Crystal, Symmetry, Case, Functional, Result
SrCaLa2CoTe2O12, R3, -, r2SCAN, maximum site-projected spin moment 2.631 μB
Cd5Hg3S8, P3m1, +1.6% biaxial strain in the (11-20) plane, r2SCAN, electron band mass 0.09 m0
HfZr2PtAu2Al3, Amm2, "-4.5% biaxial strain in the (001) plane, other dimensions held", LDA, mean density of states in a window of roughly ±0.2 eV centred on E_F 0.358 states/eV per atom
CsInSnF6, P312, -, HSE06+BSE, ground-state direct-exciton binding energy 1.762 eV; first bright exciton energy E_X 3.042 eV; 589 nm refractive index with excitonic contributions included 1.808